Task: estimate the r²SCAN result for NbRhSi (space group Pnma).
Answer: average formation energy E_f for a vacancy set 2.75 eV

Task: estimate the r²SCAN result for ordered V3Ge0.5Si0.5 (space group No. 200).
Answer: average formation energy E_f for a vacancy set 2.26 eV

Q: What does r²SCAN give for Th4PdAu (space group I422)?
A: The average formation energy E_f for a vacancy set is 1.91 eV.

Q: What does r²SCAN give for CaIrAl2 (space group Cmcm)?
A: The average formation energy E_f for a vacancy set is 2.06 eV.

Q: What does r²SCAN give for Sc2Hf2ZrSi3 (space group P4/mbm)?
A: The average formation energy E_f for a vacancy set is 1.98 eV.

Task: estimate the r²SCAN result for Ca2CuSi3 (space group P6/mmm).
Answer: average formation energy E_f for a vacancy set 1.96 eV

Q: What does r²SCAN give for Y2Ir3Al9 (space group No. 63)?
A: The average formation energy E_f for a vacancy set is 2.43 eV.

Q: What does r²SCAN give for Ti2CoRu2Si (space group P-3m1)?
A: The average formation energy E_f for a vacancy set is 1.82 eV.

Task: estimate the r²SCAN result for Zr2Al3Si (space group No. 194).
Answer: average formation energy E_f for a vacancy set 0.94 eV

Q: What does GGA-PBEsol give for Nb16Co16GaGe15 (space group P-42m)?
A: The average formation energy E_f for a vacancy set is 2.83 eV.

Task: estimate the r²SCAN result for hafnium monosilicide (space group No. 63).
Answer: average formation energy E_f for a vacancy set 2.06 eV

Q: What does r²SCAN give for Zr3Al2Si (space group No. 62)?
A: The average formation energy E_f for a vacancy set is 2.68 eV.